First-principles data

α-In2Se3/α-In2Se3 bilayer (top layer fourfold side down, bottom layer fourfold side up) undergoing interlayer translation from AcBbA BcCaB to AcBbA CaAbC, at -2% biaxial strain, sites lettered from the bottom, anions in capitals
functional: HSE06-D3(BJ) on r2SCAN+rVV10 geometries
remark: not checked against measurements; a layer's own planes slip at some shifts, so it may keep its form only by symmetry
change in the electrostatic potential offset (upper vacuum plateau minus lower): 10.3 mV
out-of-plane 2D switchable polarisation (magnitude of ΔPz/2): 0.046 pC/m

parallel-stacked heterobilayer of PtSe2 on GaSe sliding from the AbbA BcA to the AbbA CaB configuration, sites lettered from the bottom, anions in capitals, strained to a common lattice
functional: HSE06-D3(BJ) on r2SCAN+rVV10 geometries
remark: not checked against measurements
change in the electrostatic potential offset (upper vacuum plateau minus lower): 97.4 mV
out-of-plane 2D switchable polarisation (magnitude of ΔPz/2): 0.431 pC/m

parallel-oriented MoSe2 bilayer during a lateral shift of its top layer from AbA BcB to AbA CaC stacking, at +2% biaxial strain, sites lettered from the bottom, anions in capitals
functional: HSE06-D3(BJ) on r2SCAN+rVV10 geometries
remark: not checked against measurements
change in the electrostatic potential offset (upper vacuum plateau minus lower): 106.3 mV
out-of-plane 2D switchable polarisation (magnitude of ΔPz/2): 0.471 pC/m

antiparallel SnSe2 bilayer undergoing an interlayer translation from the AbC AcB to the AbC BaC registry, under a vertical pressure of 1 GPa, sites lettered from the bottom, anions in capitals
functional: HSE06-D3(BJ) on r2SCAN+rVV10 geometries
remark: not checked against measurements
change in the electrostatic potential offset (upper vacuum plateau minus lower): -46.4 mV
out-of-plane 2D switchable polarisation (magnitude of ΔPz/2): 0.205 pC/m

antiparallel SnS2 (top)/HfS2 (bottom) bilayer during a lateral shift from AbC AcB to AbC BaC stacking, sites lettered from the bottom, anions in capitals, strained to a common lattice
functional: HSE06-D3(BJ) on r2SCAN+rVV10 geometries
remark: not checked against measurements
change in the electrostatic potential offset (upper vacuum plateau minus lower): -33.2 mV
out-of-plane 2D switchable polarisation (magnitude of ΔPz/2): 0.147 pC/m

parallel GaSe bilayer along the AbbA BccB → AbbA CaaC sliding path, sites lettered from the bottom, anions in capitals
functional: HSE06-D3(BJ) on r2SCAN+rVV10 geometries
remark: not checked against measurements
change in the electrostatic potential offset (upper vacuum plateau minus lower): 31.3 mV
out-of-plane 2D switchable polarisation (magnitude of ΔPz/2): 0.139 pC/m

parallel bilayer of MoSi2N4 sliding from AbBcBbA BcCaCcB to AbBcBbA CaAbAaC stacking, sites lettered from the bottom, anions in capitals
functional: HSE06-D3(BJ) on r2SCAN+rVV10 geometries
remark: not checked against measurements
change in the electrostatic potential offset (upper vacuum plateau minus lower): -251.1 mV
out-of-plane 2D switchable polarisation (magnitude of ΔPz/2): 1.112 pC/m

parallel bilayer of CdI2-type PbCl2 on InSe sliding from AbbA BcA to AbbA CaB stacking, sites lettered from the bottom, anions in capitals, strained to a common lattice
functional: HSE06-D3(BJ) on r2SCAN+rVV10 geometries
remark: not checked against measurements
change in the electrostatic potential offset (upper vacuum plateau minus lower): -59.2 mV
out-of-plane 2D switchable polarisation (magnitude of ΔPz/2): 0.262 pC/m